Compound & System & Functional & Remark & Result \\
\hline
freestanding Hf0.5Zr0.5O2 membrane with (010) faces and 6 cation layers, derived from the polar oIII polymorph (Pca2_1) & P_s along c, interleaved Hf and Zr atomic layers, double-sided H2O adsorption, 3 per side per 27 Å² cell & one-shot HSE06 on r2SCAN+rVV10 orbitals and geometries & not checked against measurements & energy with respect to the bulk monoclinic (P21/c) phase and isolated H2O at 0 K -7.2 meV per cation; E(parent bulk) − E(monoclinic P21/c bulk) 66.1 meV per cation \\
Pt single atom on suspended monolayer h-BN with a single V_B defect & at the saddle point for penetration through the sheet & r2SCAN+rVV10 & - & distance from the sheet's mid-plane 0.00 Å; Bader charge of Pt 0.81 e; Hirshfeld magnetic moment of Pt 0.44 μ_B; net magnetic moment (spin) 1 μ_B; shortest Pt-N distance 1.85 Å; sheet deformation energy 1.26 eV \\
gas-phase dissociative electron attachment e⁻ + BBr3(SMe2) → BBr2(SMe2)⁻ (as loosely held pieces) + Br & - & ωB97M-V//ωB97X-D3(BJ) & not checked against measurements; a ground state's spin is unsure & thermochemical threshold at 0 K 3.07 eV \\
reaction CH3C(O)O* + O* → CH2C(O)O* + OH* on the Ru(10-11) surface & - & harmonic transition-state theory on RPBE//rev-vdW-DF2 & - & log10(k_f/s⁻¹) at 200 °C, per site at unit coverages -7.3; log10(k_f/s⁻¹) at 300 °C, per site at unit coverages -4.1; log10(k_f/s⁻¹) at 400 °C, per site at unit coverages -1.7; log10 of the reverse rate constant in s⁻¹ at 300 °C, per site at unit coverages 6.2 \\
H2S adsorbed on Ge(100)-(2×1) with one SH and one H per dimer, all SH on the same side of the row & molecularly adsorbed at 0.78 per nm² & r2SCAN+rVV10 & - & total Bader charge summed over the adsorbate atoms, net of nuclear charge -0.02 e; ΔE_vac on adsorption 0.09 eV \\
extrinsic stacking fault on (1 1 1) with displacement vector 1/6[1 1 -2] on each of two planes in fcc Cu & - & r2SCAN + Landauer transport & this method missed its lab check & resistance-area product 0.0333 fΩ m²; 1 − T̄ (T̄ = mean electron transmission probability) 3.59 %; conductance per area from the Landauer formula 1.077 ×10¹⁵ S/m² \\
an O vacancy in amorphous In-Ga-Zn oxide (In:Ga:Zn = 2:1:1) & 171-atom sample no. 5, Fermi level at the conduction band minimum, against ½O2 & HSE & a learned potential made the glass; not checked against measurements & E_f + E_m (lowest formation energy, long-range migration barrier), q = +2 3.35 eV \\
wurtzite AlN (10-10) slab model (space group P63mc, 6 cation layers, no substrate) & after in-plane lattice relaxation, areas referred to the as-cut slab, bare surfaces & HSE06 on r2SCAN+rVV10 geometries & not checked against measurements; the k-mesh can miss a band edge & average bulk-based EA of the two surfaces 1.06 eV \\